Computed values

- FeRh2In (space group P4/mmm), at 3 GPa: SCAN net magnetic moment μ 1.16 Bohr magnetons per atom
- Hf2MnVPt4 (space group Cmmm, orthorhombic), in the Mo2MnVPt4 lattice: DFT-LDA net magnetic moment μ 0.32 Bohr magnetons per atom
- TiCrNiAl (space group F-43m, cubic): r2SCAN+rVV10 net magnetic moment μ 1.27 Bohr magnetons per atom
- CsCoS2 (space group Immm, orthorhombic), uniaxially strained by -3.6% along [001], zero transverse strain: HSE06 hybrid DFT net magnetic moment μ 1.00 Bohr magnetons per atom
- Ni2CuAl4 (space group I4/mmm, tetragonal), in the Ni2CuZn4 lattice: r2SCAN meta-GGA net magnetic moment μ 0.00 Bohr magnetons per atom
- FeGa2Te4 (space group P-42m, tetragonal): WC (remark: not the ground state) net magnetic moment μ 0.56 Bohr magnetons per atom
- FeB-type MnB (space group Pnma), -1% biaxial strain in the (100) plane: r2SCAN+rVV10 net magnetic moment μ 1.04 Bohr magnetons per atom; vs lab value: unstrained MnB (Pnma): saturation moment per atom = 0.96 μB
- Ni3AgN (space group Pm-3m, cubic), +3% equibiaxial strain in (001), other strain components zero: DFT-LDA net magnetic moment μ 0.00 Bohr magnetons per atom